Formula	Case	Theory	Remark	Result
clean monoclinic HfO2(001) surface	surface Hf atom (bonded to 4 O, and to C of the adsorbate; 0.8 Å below the adsorbate-free surface's top heavy atom) beside reacted AlMe3 (split into C2H6Al (on Hf and O) and CH3 (on Hf)), areal coverage of 0.95 per square nanometer	r2SCAN ΔSCF on r2SCAN+rVV10 geometries	its lab check passed, but had no case like this; the surface is metastable, as it has a lower form; other products may be lower; less sure for a transition metal in a compound	Hf 4f7/2 binding energy shift relative to the substrate peak -0.36 eV; initial-state contribution to the Hf 4f7/2 core-level shift relative to the substrate peak -0.56 eV; Hf 4f7/2 final-state shift vs. the substrate line 0.20 eV
underdense amorphous InGaZnO4 of density 5.53 g/cm³	O atom (bonded to 3 In and 1 Ga; 3.37 Å from the defect) at an O vacancy (charge 0; the missing O was bonded to 3 In and 1 Ga; nearest metals In at 1.5 Å, Ga at 1.8 Å, In at 2.6 Å, In at 2.7 Å and Ga at 3.2 Å)	HSE06 on r2SCAN geometries	such values missed their lab check; a learned potential made the glass; includes a lasting rearrangement of the glass	electric quadrupole coupling constant C_Q of the O-17 nucleus -2.35 MHz
C at the Σ7 symmetric tilt grain boundary with [0001] tilt axis and (21-30) boundary plane in hcp Ru	X_Ru substitutional at the GB, distance to GB plane 0.4 Å, one X atom per 0.61 nm²	DFT-r2SCAN	this method missed its lab check; the solute relaxes over 1 Å off that site	solute binding energy relative to an interstitial site in bulk Ru, negative if bound -0.53 eV
amorphous-phase In2O3	In atom (bonded to 5 O at 2.09 to 2.19 Å), quenched sample no. 2, free of defects	r2SCAN with semicore states	such values missed their lab check, which had only other elements; a learned potential made the glass; the sign means little, as η is near 1	nuclear quadrupole interaction constant C_Q(¹¹⁵In) 163 MHz